orthorhombic HfTa₅W₆(001) [Immm], thickness t = 13.7 Å by PET-OMat-S (machine-learned potential) → surface formation energy 2.8 J m⁻²
cubic CaZn(110) [Pm3̄m], thickness t = 20.4 Å by rev-vdW-DF2 (remark: doubtful: it includes the strain energy of another functional's geometry) → surface formation energy 0.8 J m⁻²